one-shot HSE06 on r2SCAN+rVV10 orbitals and geometries gives a Pca2_1 Hf0.5Zr0.5O2 (001) slab in vacuum (6 cation layers) (c as the polar axis, Hf layers alternating with Zr layers, 26 Å² surface cell with 1 H2O added to each side and 1 H⁺ removed from the positive side and placed on the negative side) (remark: not checked against measurements; sensitive to the arrangement of H; the k-mesh can miss a band edge) an ionization potential (IP) on the positive-polarization side of 7.67 eV, a VBM depth below the vacuum level of the negative polar face of 6.57 eV, an electron affinity of the positive polar surface of 2.20 eV, an electron affinity (negative polarization face) of 1.11 eV and a theoretical VBM–CBM gap (counting any surface states) of 5.47 eV. r2SCAN+rVV10 predicts that a vacuum-separated HfO2 (010) slab containing 6 cation layers and constructed from the monoclinic structure (space group P21/c) (1×2 surface cell, no adsorbates) (remark: not checked against measurements; the k-mesh can miss a band edge) has an ionization energy averaged over both surfaces of 8.35 eV, an electron affinity referenced to the mean vacuum level of the two surfaces of 3.96 eV and a theoretical VBM–CBM gap (counting any surface states) of 4.39 eV. r2SCAN+rVV10 predicts that a T-phase (P42/nmc) ZrO2 (110) film with 6 layers of metal ions and vacuum on both sides (hkl in the 3.6 × 3.6 × 5.2 Å cell setting, 2 HCl/26 Å² adsorbed on each face) (remark: not checked against measurements; it may have no barrier to the lower form; sensitive to the arrangement of H; only metastable; the k-mesh can miss a band edge) has an ionization energy averaged over both surfaces of 8.12 eV, an electron affinity referenced to the mean vacuum level of the two surfaces of 4.29 eV and a theoretical VBM–CBM gap (counting any surface states) of 3.82 eV.